GLLB-SC predicts that Na2ZnBr4 in Cmmm (-1% biaxial strain in the (001) plane) has an electron effective mass of 0.49 electron masses. DFT (PBEsol) gives PrBiSe3 in Cmcm (on the lattice of PrLuSe3) a mean distance to the nearest neighbour of 2.823 Å and a mean distance from the Bi site to its 6 nearest neighbours of 2.839 Å.